Calculated properties

Y2Co2Zn(100) surface in Immm, no. 71, t_film = 8.1 Å
functional: r²SCAN
density of states within about 0.2 eV of the Fermi level: 0.836 states/eV per atom

SrMgZnGa2(100) surface in I-4m2, no. 119, t_film = 4.4 Å
functional: HSE12s
remark: doubtful
density of states within about 0.2 eV of the Fermi level: 0.352 states/eV per atom

MnCo5 in P4/mmm, no. 123
functional: HSE06
density of states within about 0.2 eV of the Fermi level: 0.288 states/eV per atom
spin polarisation near the Fermi level: -30.99 %
largest spin moment on one atom: 3.683 μB

VCo8 in I4/mmm, (110) surface, 15.7 Å film
functional: PBEsol
remark: doubtful
density of states within about 0.2 eV of the Fermi level: 1.222 states/eV per atom
spin polarisation near the Fermi level: -62.19 %
largest spin moment on one atom: 1.583 μB

YCu4(001) surface in I4/mmm, no. 139, t_film = 6.7 Å
functional: PBEsol
density of states within about 0.2 eV of the Fermi level: 0.428 states/eV per atom

Cr2GaN in R3m, no. 160
functional: GAM
density of states within about 0.2 eV of the Fermi level: 0.822 states/eV per atom
mean Fermi velocity: 1.891 10⁵ m/s
spin polarisation near the Fermi level: 39.04 %

Sc3RuAl3Sn2(10-10) surface in P-62m, no. 189, t_film = 12.0 Å
functional: r2SCAN+rVV10
density of states within about 0.2 eV of the Fermi level: 0.418 states/eV per atom

Ru2PtNiAl4(110) surface in P4mm, no. 99, t_film = 10.6 Å
functional: HSE06
density of states within about 0.2 eV of the Fermi level: 0.292 states/eV per atom

YScGa, slab model of the (100) surface, slab thickness of about 8 Å, indexed in the ordered cell, Ga atoms nearest the surface replaced with Al
functional: r²SCAN
density of states within about 0.2 eV of the Fermi level: 1.315 states/eV per atom

Ba3Zn4Ge2(010) surface in C2/m, no. 12, t_film = 8.8 Å
functional: SOGGA
density of states within about 0.2 eV of the Fermi level: 0.675 states/eV per atom

CaBi(110) surface in P4/mmm, no. 123, t_film = 7.9 Å
functional: r²SCAN
remark: doubtful
density of states within about 0.2 eV of the Fermi level: 0.855 states/eV per atom

MgCu2Zn4 in I4/mmm
functional: PBEsol+D3(BJ)
density of states within about 0.2 eV of the Fermi level: 0.306 states/eV per atom

Ba2Pt3, slab model of the (110) surface, approximately 7 Å thick, with Ni on the outermost Pt sites
functional: rev-vdW-DF2
density of states within about 0.2 eV of the Fermi level: 0.562 states/eV per atom

WRu5 in P-62m
functional: PBEsol
density of states within about 0.2 eV of the Fermi level: 0.762 states/eV per atom
shear modulus (Hill average): 205.3 GPa
Young's modulus (Hill average): 513.5 GPa
elastic constant C11: 604.9 GPa
elastic constant C12: 214.8 GPa
elastic constant C13: 190.3 GPa

Ti2CF2 in P-3m1, no. 164
functional: HSE06+D3(BJ)
density of states within about 0.2 eV of the Fermi level: 0.292 states/eV per atom

CaMnIrGe2 in I-4m2, (100) surface, 6.0 Å film
functional: HSE06
density of states within about 0.2 eV of the Fermi level: 0.301 states/eV per atom
spin polarisation near the Fermi level: 0.14 %
largest spin moment on one atom: 4.066 μB

Ti2RhSi2 in C2/m, (001) surface, 7.9 Å film
functional: vdW-DF2
density of states within about 0.2 eV of the Fermi level: 1.046 states/eV per atom

Cu4Zn4Al(110) surface in I4/mmm, no. 139, t_film = 11.0 Å
functional: HSE06
remark: doubtful
density of states within about 0.2 eV of the Fermi level: 0.206 states/eV per atom

Y3CuAl3Si2(10-10) surface in P-62m, no. 189, t_film = 5.9 Å
functional: HSE06
density of states within about 0.2 eV of the Fermi level: 0.193 states/eV per atom

ScRhPtIn(100) surface in I-4m2, no. 119, t_film = 6.4 Å
functional: PBEsol
density of states within about 0.2 eV of the Fermi level: 0.565 states/eV per atom

YSi2, slab model of the (110) surface, thickness t ≈ 8 Å
functional: LDA
density of states within about 0.2 eV of the Fermi level: 0.445 states/eV per atom

Ta5Fe(110) surface in P4/mmm, no. 123, t_film = 9.0 Å
functional: AM05
density of states within about 0.2 eV of the Fermi level: 1.094 states/eV per atom
spin polarisation near the Fermi level: 0.87 %
largest spin moment on one atom: 1.032 μB

Ba6Mg2In in Fmmm, no. 69
functional: r²SCAN
density of states within about 0.2 eV of the Fermi level: 0.917 states/eV per atom

Sr2Ir, slab model of the (110) surface, approximately 8 Å thick, with Pt on the outermost Ir sites
functional: mBEEF
remark: doubtful
density of states within about 0.2 eV of the Fermi level: 0.577 states/eV per atom